formula & symmetry & system & method & remark & result & experimental value \\
\hline
MgCdZn₂O₄ & Pm & +1% isotropic strain within the (010) plane & DFT-PBEsol & doubtful: the k-mesh, or the interpolation on it, may be too coarse & mean electronic relative permittivity 5.228 & - \\
CuAl₃As₂Te₂ & P4̄m2 & - & DFT-PBEsol & doubtful & mean electronic relative permittivity 10.20; long-wavelength refractive index (mean over directions) 3.194 & - \\
CaMgS₂ & Pmmn & - & DFT-PBEsol & - & mean electronic relative permittivity 5.309; long-wavelength refractive index (mean over directions) 2.304 & - \\
InGa₂Al₂P₅ & I4̄m2 & - & DFT-PBEsol & doubtful & mean electronic relative permittivity 9.821; long-wavelength refractive index (mean over directions) 3.134 & - \\
Zn₄SSe₂Te & I4̄2m & - & DFT-PBEsol & doubtful & mean electronic relative permittivity 7.567; long-wavelength refractive index (mean over directions) 2.751 & - \\
C7H10Se5 & P1 & - & GAM & - & mean electronic relative permittivity 4.101; long-wavelength refractive index (mean over directions) 2.025 & - \\
Cs₂SCl₂Br₄ & I4/mmm & - & HLE16 & - & mean electronic relative permittivity 2.997; long-wavelength refractive index (mean over directions) 1.731; birefringence (extraordinary less ordinary index) -0.117 & - \\
BaB2O4 & R3c & - & r2SCAN+D3(BJ) & - & mean electronic relative permittivity 2.691; long-wavelength refractive index (mean over directions) 1.640; birefringence (extraordinary less ordinary index) -0.117 & refractive index 1.66 (β, single crystal), size of the birefringence 0.1126 (β, single crystal) \\
Cs2PoI6 & Fm-3m & +4.5% biaxial strain in the (110) plane & DFT-r2SCAN & - & mean electronic relative permittivity 4.089; long-wavelength refractive index (mean over directions) 2.022 & - \\
LiIrS2 & P-3m1 & - & DFT (LDA) & doubtful & mean electronic relative permittivity 12.74; long-wavelength refractive index (mean over directions) 3.569 & - \\
Hg2Zn5Te7 & I-4m2 & - & DFT-r2SCAN & doubtful & mean electronic relative permittivity 9.384; long-wavelength refractive index (mean over directions) 3.063 & - \\
LiVSe₂ & R3m & - & DFT-PBEsol & doubtful & mean electronic relative permittivity 16.65; long-wavelength refractive index (mean over directions) 4.080 & - \\